{"compound": "tetragonal SnSi₅", "space_group": "I-4m2", "system": "uniaxially strained by +2.4% along [110]", "method": "TASK", "theoretical band-gap energy [eV]": 0.55}